First-principles data

Cu (space group Fm-3m), cleavage through a sheet of Zr on Cu sites in the (100) plane, 3.92 Zr per nm² or 1 per 4 primitive cells of the plane, neutral cell, cut between atomic planes 1.79 Å apart by DFT-r2SCAN -> cohesive stress at a rigid separation of 2.2 Å 5.00 GPa
Re (space group P63/mmc), cleavage on the (10-10) plane, cut between atomic planes 1.59 Å apart by DFT-r2SCAN (remark: in r2SCAN the structure is unstable, or nearly so, even before it's strained) -> cohesive stress at a rigid separation of 1.05 Å 31.1 GPa, cohesive stress at a rigid separation of 1.4 Å 23.3 GPa, cohesive stress at a rigid separation of 1.9 Å 13.5 GPa, cohesive stress at a rigid separation of 2.6 Å 5.60 GPa, cohesive stress at a rigid separation of 3.6 Å 1.43 GPa
cobalt (Co) (space group #194), cleavage fracture on a (0001) plane decorated with Hf_Co substitutional defects, 4.78 Hf atoms/nm² (1 per 4 primitive surface cells), charge-neutral supercell, cleaved between atomic layers 1.98 Å apart by DFT-PBEsol -> cohesive stress at a rigid separation of 0.25 Å 25.8 GPa, cohesive stress at a rigid separation of 0.45 Å 32.7 GPa, cohesive stress at a rigid separation of 0.56 Å 33.5 GPa, cohesive stress at a rigid separation of 0.65 Å 33.0 GPa, cohesive stress at a rigid separation of 0.9 Å 29.0 GPa, cohesive stress at a rigid separation of 1.4 Å 18.4 GPa